We ran DFT (r2SCAN) on trigonal Sr3P6O6N8 (P-3, No. 147) and found that its Vzz at the P nucleus is 4.48 ×10²¹ V/m², its electric field gradient asymmetry η at the phosphorus nucleus is 0.17, its Vzz at the O nucleus is 8.22 ×10²¹ V/m², its electric field gradient asymmetry η at the oxygen nucleus is 0.12, its magnitude of e²qQ/h at the O site is 5.09 MHz and its highest nuclear quadrupole resonance frequency of oxygen is 1.52 MHz.